At the SevenNet-0 (machine-learned potential) level, NaY3S3TeSe in P-6 shows a cell volume per atom of 39 Å^3/atom. At the HSEsol level, a sheet of TaInPCl shows a calculated bandgap of 0.0 eV.